First-principles data

Q: What does DFT-r2SCAN give for a neutral S vacancy in AgFeS2 (space group I-42d) (40-atom cell, from the pure elements)?
A: The ΔEf is 2.9 eV.

Task: estimate the DFT-r2SCAN result for a neutral Pd-on-U antisite in UPd2Al3 (space group P6/mmm) (36-atom cell, from the pure elements) (remark: not the ground state; doubtful: it includes the strain energy of another functional's geometry).
Answer: ΔEf 1.5 eV

Task: estimate the SevenNet-0 (machine-learned potential) result for V_P× (next to 2 Os and 2 P) in alpha-osmium tetraphosphide (space group P2₁/c) (30-atom supercell, P-rich conditions).
Answer: ΔEf 1.5 eV

Q: What does MACE-MPA-0 (machine-learned potential) give for V_Sr× in strontium (space group Im3̄m) (32-atom cell, chemical potentials of the pure elements)?
A: The ΔEf is 0.8 eV.

Task: estimate the r²SCAN+SOC result for a neutral Au interstitial in La4Pt3Au (space group Pmm2) (32-atom cell, from the pure elements) (remark: doubtful: it includes the strain energy of another functional's geometry).
Answer: ΔEf 0.9 eV

Task: estimate the MS1 result for a neutral H interstitial in K2Sb2SeTe3 (space group P1) (32-atom cell, from the pure elements) (remark: doubtful: it includes the strain energy of another functional's geometry).
Answer: ΔEf 1.0 eV

Task: estimate the DFT-HSE06 result for V_Sn× (site 1 of 2) in Sn₂AgScSe₄ (space group P2/m) (32-atom cell, chemical potentials of the pure elements) (remark: doubtful: it includes the strain energy of another functional's geometry).
Answer: ΔEf -0.5 eV

Task: estimate the DFT-PBEsol result for V_Au× (7-fold site) in Sn₃Au₃Sr (space group Pmmn) (28-atom cell, chemical potentials of the pure elements).
Answer: ΔEf 0.9 eV

Task: estimate the DFT-r2SCAN result for Fᵢ× in Pt₃TiSe₈ (space group P3̄m1) (36-atom cell, chemical potentials of the pure elements) (remark: doubtful: it includes the strain energy of another functional's geometry).
Answer: ΔEf -1.8 eV

Q: What does WC give for Gaᵢ× in GaIn₂N₃ (space group C222₁) (24-atom cell, chemical potentials of the pure elements) (remark: doubtful: it includes the strain energy of another functional's geometry)?
A: The ΔEf is 5.8 eV.

Q: What does MACE-MPA-0 (machine-learned potential) give for a neutral C-on-S antisite in LiCNS (space group Pnma) (32-atom cell, from the pure elements) (remark: doubtful: it relaxed to a cell whose proportions differ from the given one's by over 8%)?
A: The ΔEf is 3.7 eV.

Task: estimate the DFT-r2SCAN result for Zn_Ca× in Zn₂CaSrAs₃ (space group P1̄) (28-atom cell, chemical potentials of the pure elements).
Answer: ΔEf 3.4 eV

Q: What does rVV10 give for V_Te× (next to 2 Mo and 1 W) in Mo₃WSe₆Te₂ (space group Pm) (24-atom cell, chemical potentials of the pure elements)?
A: The ΔEf is 2.1 eV.

Q: What does DFT-PBEsol give for Sᵢ× in Ga₂MnS₂Se₂ (space group P1) (35-atom cell, chemical potentials of the pure elements)?
A: The ΔEf is 1.3 eV.

Q: What does PET-OMAD-S (machine-learned potential) give for Hgᵢ× in HgCu₂SiSe₄ (space group I4̄2m) (32-atom cell, chemical potentials of the pure elements) (remark: doubtful)?
A: The ΔEf is 2.2 eV.

Task: estimate the DFT-r2SCAN result for V_O× (site 4 of 4) in lutetium pyrosilicate (space group P4₁2₁2) (44-atom cell, chemical potentials of the pure elements).
Answer: ΔEf 6.1 eV